First-principles data

We ran r2SCAN+rVV10 on RhPtSb [Pnma, no. 62] and found that its formation energy is -0.3 eV per atom.
When wurtzite AlP [P63mc] is calculated with r²SCAN, the formation energy is -0.7 eV per atom. As measured, AlP (F-43m) has a formation enthalpy of -166.5 kJ/mol, or -0.8628 eV/atom (single crystal, 298 K).
When CuCo<sub>2</sub>AuO<sub>4</sub> [R-3m, no. 166] is calculated with r2SCAN+U, the formation energy is -1.0 eV per atom.
When Cd3Ga2As2Se2S [Imm2] is calculated with r²SCAN, the formation energy is -0.6 eV per atom.
We ran r2SCAN+U on BiFeO3 [Cc] and found that its formation energy is -1.5 eV per atom.
We ran r2SCAN+U on BaPb<sub>3</sub>Fe<sub>2</sub>Nb<sub>2</sub>O<sub>12</sub> [Aem2, no. 39] and found that its formation energy is -2.3 eV per atom.
We ran r²SCAN on LiTiNbPd [P4/nmm, no. 129] and found that its formation energy is -0.3 eV per atom.
When magnesium cyanamide [I-42d, no. 122] is calculated with r2SCAN+rVV10, the formation energy is -0.3 eV per atom. Measurements on MgCN2 (R-3m) find a formation enthalpy of -61 kcal/mol (298 K).
When CsBaP [P4/nmm, no. 129] is calculated with r2SCAN+rVV10, the formation energy is -0.9 eV per atom.
We ran r2SCAN+rVV10 on HgBeTe₂ [Pna2₁, #33] and found that its formation energy is -0.3 eV per atom.
When ordered GeSe<sub>0.5</sub>S<sub>0.5</sub> [R-3m, no. 166] is calculated with HSE06, the formation energy is -0.1 eV per atom.
When Sr<sub>2</sub>FeCrAsO<sub>3</sub> [P4/nmm, no. 129] is calculated with r²SCAN, the formation energy is -2.2 eV per atom.